Computed values

solid W(C9H14Si)2 (C9H14Si has SMILES C[Si](C)(C)c1ccccc1), molecular crystal, space group P212121, 4 formula units per primitive cell, hypothetical packing copied from the Cr analogue / rev-vdW-DF2 / d_avg(W–C): 2.290 angstrom / minimum intermolecular C–H distance: 2.56 angstrom / shortest intermolecular C···C distance: 3.38 angstrom / shortest intermolecular H···H distance: 2.28 angstrom